| compound | space group | case | functional | remark | energy of substitution [eV] |
|---|---|---|---|---|---|
| ordered AlSe0.75S0.25 | #156 | Zn-for-Al substitution (site 4 of 4), site fraction 1/16 | MACE-MPA-0+D3(BJ) (machine-learned potential) | - | 0.73 |
| GeSi5 | I-4m2 | As substituting for Si (site 1 of 3), 1 in 25 | PBEsol | - | 0.41 |
| Sn2S3Te | Ima2 | Ti substituting for Sn (next to 4 S and 2 Te), 1 in 8 | optB88-vdW | doubtful: it includes the strain energy of another functional's geometry | -2.51 |
| ZrWCO | #160 | Hf-for-Zr substitution, site fraction 1/7 | PBEsol | - | -0.09 |
| 2H-carborundum | - | As-for-C substitution, site fraction 1/24 | SCAN | doubtful: it includes the strain energy of another functional's geometry | 4.85 |
| HfSSe | #156 | Br-for-Se substitution, site fraction 1/9 | SevenNet-0+D3(BJ) (machine-learned potential) | - | -0.57 |
| AuCdSn2 | #164 | Mg-for-Cd substitution, site fraction 1/9 | MACE-MPA-0 (machine-learned potential) | - | -0.48 |
| aluminium nitride (AlN) | #225 | Si-for-Al substitution, site fraction 1/27 | r2SCAN | - | 5.12 |
| TiSnS4 | P3m1 | V substituting for Sn, 1 in 4 | LDA | doubtful: it includes the strain energy of another functional's geometry | -0.94 |
| Hf2ZrTiN4 | #10 | W-for-Ti substitution, site fraction 1/4 | SCAN | doubtful: it includes the strain energy of another functional's geometry | 3.85 |
| BaMg2Bi2 | #164 | Te-for-Bi substitution, site fraction 1/12 | AM05 | doubtful: it includes the strain energy of another functional's geometry | -0.51 |
| LiTiO2 | #141 | Zr-for-Ti substitution, site fraction 1/8 | SevenNet-l3i5 (machine-learned potential) | - | 0.18 |
| In5AlP6 | #6 | Cd-for-In substitution (site 2 of 5), site fraction 1/10 | MACE-MPA-0+D3(BJ) (machine-learned potential) | - | 0.37 |
| TlIn | R-3m | Mg substituting for In, 1 in 16 | PBE | - | 0.02 |
| AlSc2InN4 | #139 | Si-for-N substitution (next to 1 Al, 1 In and 4 Sc), site fraction 1/16 | SevenNet-0 (machine-learned potential) | - | 6.13 |
| tetragonal plumbous oxide | - | Al-for-Pb substitution, site fraction 1/16 | rev-vdW-DF2 | - | -1.94 |
| monostrontium ruthenate (SrRuO3) | #74 | Ca-for-Sr substitution, site fraction 1/6 | PBEsol | - | 0.07 |
| ZrCl3 | P63/mcm | Ti substituting for Zr, 1 in 6 | PBE+D3(BJ) | - | 0.48 |
| cadmium germanium diphosphide (CdGeP2) | #160 | In-for-Ge substitution, site fraction 1/7 | PBEsol | - | -0.59 |
| potassium hexafluoroplatinate (K2PtF6) | #164 | Rb-for-K substitution, site fraction 1/12 | PBE | - | 0.00 |
| V2AlO4 | #74 | Ti-for-vanadium substitution (6-fold site), site fraction 1/8 | PBEsol | - | -1.41 |
| ordered Mg0.4Zn0.6O | #12 | F-for-O substitution (site 1 of 3), site fraction 1/15 | PBEsol | doubtful: it includes the strain energy of another functional's geometry | 0.86 |
| Na3BiO4 | #13 | Ge-for-Bi substitution, site fraction 1/4 | r2SCAN | - | -0.86 |
| ordered AlAs0.5Sb0.5 | #115 | Sn-for-As substitution, site fraction 1/8 | PBE | doubtful | 1.76 |